Formula  Space group  System  Method  Remark  Result
beta-silicon nitride  -  defect pair of H in an interstitial position and O in an interstitial position (H_{i}–O_{i}), charge +1, C1 symmetry, atom: the defect's H, with 1 O as neighbours  r2SCAN  -  single-atom (Einstein) wavenumber (stiffest axis, with all other atoms held) 3374 cm-1; single-atom (Einstein) wavenumber (middle axis, with all other atoms held) 1277 cm-1; single-atom (Einstein) wavenumber (softest axis, with all other atoms held) 523 cm-1
beta-Ga2O3  C2/m  N on O's site next to N on O's site, charge 0, at a 3-fold site of O, C2h symmetry, atom: the other of the defect's two N, with 1 N and 3 Ga as neighbours  RPBE at r²SCAN's lattice  -  single-atom (Einstein) wavenumber (stiffest axis, with all other atoms held) 659 cm-1
monoclinic hafnia  #14  O self-interstitial (O_{i}), charge +2, C1 symmetry, atom: the defect's O, with 2 O and 2 Hf as neighbours  PBEsol at r²SCAN's lattice  -  single-atom (Einstein) wavenumber (stiffest axis, with all other atoms held) 593 cm-1
alpha-quartz SiO2  P3221  B on Si's site next to N on O's site, charge +1, C1 symmetry, atom: the defect's N, with 1 O, 1 B and 1 Si as neighbours  r2SCAN  -  single-atom (Einstein) wavenumber (stiffest axis, with all other atoms held) 920 cm-1; single-atom (Einstein) wavenumber (middle axis, with all other atoms held) 808 cm-1; single-atom (Einstein) wavenumber (softest axis, with all other atoms held) 432 cm-1
diamond cubic silicon  -  defect pair of a Ga substitutional and a N substitutional (GaSi–NSi), charge 0, C3v symmetry, atom: the defect's N, with 3 Si as neighbours  r2SCAN  -  single-atom (Einstein) wavenumber (stiffest axis, with all other atoms held) 558 cm-1; single-atom (Einstein) wavenumber (middle axis, with all other atoms held) 553 cm-1; single-atom (Einstein) wavenumber (softest axis, with all other atoms held) 324 cm-1
cubic gallium arsenide  -  defect pair of an As-on-Ga antisite and an O dopant on an As site (AsGa–OAs), charge -1, Cs symmetry, atom: the defect's O, with 2 Ga as neighbours  r2SCAN  may depend on the cell's size and k-points  single-atom (Einstein) wavenumber (stiffest axis, with all other atoms held) 593 cm-1; single-atom (Einstein) wavenumber (middle axis, with all other atoms held) 303 cm-1; single-atom (Einstein) wavenumber (softest axis, with all other atoms held) 202 cm-1
C  Fd-3m  Al on C's site next to B on C's site, charge 0, C3v symmetry, atom: the defect's B, with 3 C and 1 Al as neighbours  r2SCAN  -  single-atom (Einstein) wavenumber (stiffest axis, with all other atoms held) 1026 cm-1; single-atom (Einstein) wavenumber (middle axis, with all other atoms held) 1018 cm-1; single-atom (Einstein) wavenumber (softest axis, with all other atoms held) 868 cm-1
4H-silicon carbide  -  defect pair of H in an interstitial position and O in an interstitial position (H_{i}–O_{i}), 4H polytype, charge -1, Cs symmetry, atom: the defect's H, with 3 Si as neighbours  r2SCAN  the structure may be metastable in r2SCAN  single-atom (Einstein) wavenumber (stiffest axis, with all other atoms held) 2117 cm-1; single-atom (Einstein) wavenumber (middle axis, with all other atoms held) 1419 cm-1; single-atom (Einstein) wavenumber (softest axis, with all other atoms held) 1325 cm-1